r²SCAN-D4/SMD//B3LYP-D4 predicts that the aqueous reaction Si(OH)3-NHSiH3 + HF2⁻ (Si–N scission, SiN_x cluster model) (4 further explicit waters, etchant at 1 mol/L, associative path) (remark: this method missed its lab check; ωB97M-V's Si-N barriers are far below those from measured etch rates) has a Gibbs free energy barrier at 25 °C (largest rise from the reactants or any preceding minimum) of 36.9 kJ mol⁻¹ and a log10(k_Eyring/s⁻¹) per bond at 25 °C with 1 mol/L etchant of 6.3.
PBEsol with a finer k-mesh on r²SCAN+rVV10 geometries gives the short-circuited Ru(0001)/Pca2_1-HfO2(111)/Ru(0001) heterostructure (8 cation planes thick, hcp Ru strained to fit the film, abrupt single-domain model, polarization counted from cubic fluorite) (remark: the same calculation in HSE06 missed its lab check) an electron injection barrier at the electrode from which the polarization points away of 1.82 eV, an electron injection barrier at the electrode to which the polarization points of 2.04 eV, a φBp at the interface where P points from the electrode into the film of 2.55 eV and a hole SBH at the interface on the head side of the polarization vector of 2.33 eV.
HSE06 gives In interstitial near the amorphous Al2O3/amorphous InGaZn4O7 interface (4.5 Å into the amorphous Al2O3 from interface 2, bonded to 6 O at charge +3, bonded to 1 Al + 1 O at charge +1) (remark: one site in one model) a total spin magnetisation in charge state +3 of 0.00 μ_B, a nearest-neighbour distance of the In atom (In–O), q = +3 of 2.099 Å and a net atomic charge on the In atom from IAO population analysis, charge state +3 of 1.34 e.
optB88-vdW//rev-vdW-DF2 gives Cu(Me-amd) adsorbed on Al-terminated θ-CuAl2(001) precovered with 15.7 Al per nm² (1.46 nm² cell, Me-amd: N,N'-dimethylacetamidinate) (remark: the same calculation in rev-vdW-DF2 missed its lab check on clean surfaces; the surface itself rearranges; an adsorbed state may be short-lived) a surface binding energy of the adsorbate, Eb (negative if bound) of -4.81 eV.
rev-vdW-DF2 on r²SCAN+rVV10 geometries gives the reaction Sr-O + NH3 → Sr-NH2 + H-O of one molecule with one Sr-O bond in SrTiO3 in the amorphous state (at one 2.5 Å bond picked as typical, with the attacked Sr bonded to 8 O, and the leaving O to 1 Ti and 3 Sr at angles of 94°, 106° and 114° to the bond) (remark: barely checked against measurements; a learned potential made the glass; other bonds change too; probably about 0.2 eV too low, to judge by coupled cluster on molecules; the search is unsure in glasses with a metal) a saddle-point energy (isolated molecule + pristine glass taken as zero) of 1.68 eV and an Ea (from the molecule's lowest state next to the bond) of 0.80 eV.
r²SCAN predicts that an O atom (bonded to 2 In and 2 Zn; 2.86 Å from the defect) at an O vacancy with one H 2.0 Å away (charge -1; as H on metal; the missing O was bonded to 1 In and 3 Zn; the metals nearest to the vacant site are In at 1.6 Å, Zn at 1.9 Å, Zn at 2.1 Å, Zn at 2.6 Å and Zn at 3.3 Å) in amorphous In-Zn oxide (In:Zn = 1:1) (remark: such values missed their lab check; a learned potential made the glass; it may ionize in a larger cell; metals trap two of the electrons, and in HSE06 such forms are almost never as stable as charge +1) has an oxygen-17 quadrupolar coupling C_Q of 1.19 MHz and a ηQ of 0.56.
r²SCAN gives an O atom (bonded to 2 Ga and 1 Zn; 3.41 Å from the defect) at an O vacancy (charge +2; the missing O was bonded to 4 Zn; nearest metals Zn at 1.8 Å, Zn at 2.1 Å, Zn at 2.4 Å, Zn at 2.5 Å and Ga at 3.0 Å) in amorphous ternary oxide containing gallium and zinc in a mole ratio of 1 to 1 (remark: such values missed their lab check; a learned potential made the glass) an oxygen-17 quadrupolar coupling C_Q of 5.27 MHz and a ηQ of 0.52.
binary-encounter-Bethe (BEB) theory on G0W0 levels//ωB97X-D3(BJ) gives gaseous S(NH2)2 (name: diamidosulfur) (remark: not checked against measurements) an electron energy at which the ionization cross section peaks of 71 eV.